HSE06 gives I-site Cl (Cl_I) in RbAgI₂ (#119) (on 1 of 18 sublattice sites) a calculated largest energy gap near the Fermi level of 3.269 eV and a calculated occupied-unoccupied gap of 3.269 eV. r2SCAN gives neutral Hf on the Co site (Hf_Co) in ScHfCo₂ (#123) (calculated in a cell of 32 atoms) a density of states N(E) averaged over approximately E_F ± 0.4 eV of 0.454 states/eV per atom, a spin polarization near E_F of 49.48 %, a total magnetic moment per cell of 10.18 Bohr magnetons and a maximum local spin moment of 1.233 Bohr magnetons. PBEsol gives the (010) Pd₂NiTe₂ surface (#72) (11.3 Å thick film) a density of states N(E) averaged over approximately E_F ± 0.2 eV of 0.508 states/eV per atom. HISS predicts that a thin film exposing the (101) face of SmVO₄ (thickness ≈ 9 Å) has a maximum local spin moment of 4.885 Bohr magnetons. LDA gives the (100) YGeS surface (#139) (5.6 Å thick film) (remark: doubtful: it includes the strain energy of another functional's geometry) a surface energy per unit area of 1.30 J/m². PBEsol gives the (101̄0) ZrTaCSn surface (#164) (11.4 Å thick film) a calculated VBM–CBM gap of 0.00 eV. OFR2 predicts that O-site Ge (Ge_O) (site 1 of 2) in trirutile Ta₂VO₆ (on 1 of 24 sublattice sites) (remark: not the ground state; doubtful: it includes the strain energy of another functional's geometry) has a substitution energy E_sub of 8.68 eV. HSE06 gives the (112̄0) IrRh₂Ni₂Al₅ surface (#160) (4.2 Å thick film) a density of states N(E) averaged over approximately E_F ± 0.2 eV of 0.381 states/eV per atom. SevenNet-l3i5 (machine-learned potential) gives the (10-11) surface of Cr8Ru5 (R-3m) (11.8 Å film) a surface energy per unit area of 2.21 J/m². HISS gives the (101̄0) BaPdIn surface (#189) (13.4 Å thick film) (remark: doubtful: it includes the strain energy of another functional's geometry) a surface energy per unit area of 0.54 J/m². PBEsol gives Ga substituting for Pt (next to 4 Al and 8 Pt) in ScPt6Al (P4/mmm) (1 in 24) a substitution energy E_sub of -0.93 eV. HSE06 predicts that the (110) La₂OSe₂ surface (#36) (12.0 Å thick film) has an ionization potential (IP) of 5.45 eV. HSEsol gives the (010) Mn₂HfWO₈ surface (#65) (10.5 Å thick film) (remark: not the ground state; doubtful: it includes the strain energy of another functional's geometry) a surface energy per unit area of 0.30 J/m². r2SCAN gives WRu₂Al (#225) a lattice constant a of 6.095 Å, a mass per unit volume of 12.11 g/cm^3, a mean NN distance of 2.639 Å and a min. internuclear distance of 2.639 Å. HSE06 gives N-site O (O_N) (site 2 of 4) in ordered Sc₀.₈₇₅Ga₀.₁₂₅N (#12) (on 1 of 24 sublattice sites) a calculated largest energy gap near the Fermi level of 1.263 eV and a calculated occupied-unoccupied gap of 0.000 eV. r2SCAN+D3(BJ)-ATM gives neutral interstitial Li (Liᵢ) in ordered Mg₀.₁₂₅Cd₀.₈₇₅Se₀.₇₅Te₀.₂₅ (#5) (32-atom supercell, referenced to the pure elements) (remark: doubtful: it includes the strain energy of another functional's geometry) a formation energy of -0.10 eV.